r2SCAN gives Ni3 Rh2(10$\bar{1}$1) (No. 166) (8.9 Å film) a magnetic moment per atom of 0.8 Bohr magnetons per atom.
HSE06 gives Cu1 K2 Se4 V1(100) (No. 70) (4.2 Å film) a magnetic moment per atom of 0.2 Bohr magnetons per atom.
r2SCAN predicts that Cl3 Fe1 K1 (No. 12) has a magnetic moment per atom of 0.8 Bohr magnetons per atom.
PBEsol predicts that Al1 Fe1 Ru1 Ti1 (No. 216) has a magnetic moment per atom of 0.2 Bohr magnetons per atom.
MVS gives Al1 Mn1 Rh2(110) (No. 225) (4.2 Å film) a magnetic moment per atom of 1.2 Bohr magnetons per atom.
r2SCAN+D3(BJ) gives a sheet of Hf2VSnS8 (P2/m) (2 layers) a magnetic moment per atom of 0.1 Bohr magnetons per atom.
optB88-vdW predicts that F6 Mo1 Na1(001) (No. 225) (12.5 Å film) has a magnetic moment per atom of 0.1 Bohr magnetons per atom.
r2SCAN predicts that Co1 Ni1 Pt4(101) (No. 123) (10.5 Å film) has a magnetic moment per atom of 0.8 Bohr magnetons per atom.
r2SCAN predicts that Ag1 Cu2 Ni1(11$\bar{2}$0) (No. 160) (5.2 Å film) has a magnetic moment per atom of 0.2 Bohr magnetons per atom.
HSEsol gives the (100) surface of VO2 (P-1) (9.2 Å film) a magnetic moment per atom of 0.3 Bohr magnetons per atom.
r2SCAN gives La1 Ni1 O4 Sr1(100) (No. 107) (3.8 Å film) a magnetic moment per atom of 0.1 Bohr magnetons per atom.
HISS gives Co1 Fe1 Ni2(10$\bar{1}$0) (No. 164) (6.4 Å film) a magnetic moment per atom of 1.7 Bohr magnetons per atom.
PBEsol gives Ce1 Co1 Sb2(101) (No. 129) (7.8 Å film) a magnetic moment per atom of 0.1 Bohr magnetons per atom.
HSE06+D3(BJ) gives HfTiVSe6 (Cm) a magnetic moment per atom of 0.2 Bohr magnetons per atom.
HSE12s gives Hf2VSe6 (R-3) a magnetic moment per atom of 0.2 Bohr magnetons per atom.
r2SCAN predicts that Al2 Gd1 Si2(11$\bar{2}$0) (No. 164) (8.3 Å film) has a magnetic moment per atom of 1.6 Bohr magnetons per atom.
optB86b-vdW+SOC predicts that Pt3 U1(10$\bar{1}$0) (No. 194) (9.8 Å film) has a magnetic moment per atom of 0.2 Bohr magnetons per atom.
GAM gives the (001) surface of Fe2Al (I41/amd) (16.7 Å film) a magnetic moment per atom of 1.6 Bohr magnetons per atom.
PBEsol gives NaCl-type TmAs(110) (6.1 Å film) a magnetic moment per atom of 0.8 Bohr magnetons per atom.
PBEsol gives Co4 Ni1 Pt5(110) (No. 123) (3.8 Å film) a magnetic moment per atom of 1.1 Bohr magnetons per atom.
LDA gives double perovskite Ca$_2$FeReO$_6$(010) (8.3 Å film) (remark: doubtful) a magnetic moment per atom of 0.3 Bohr magnetons per atom.
PBEsol gives a (001) film of Nb2Co7 (about 12 Å thick, with Cu for the outermost Co) a magnetic moment per atom of 0.4 Bohr magnetons per atom.
r2SCAN+rVV10 gives Cr1 Ir1(100) (No. 65) (11.4 Å film) (remark: doubtful: the run may have ended in a false, metastable or unconverged electronic or spin state) a magnetic moment per atom of 1.3 Bohr magnetons per atom.
r2SCAN gives Ni1 Rh4 Si2(0001) (No. 166) (13.1 Å film) a magnetic moment per atom of 0.2 Bohr magnetons per atom.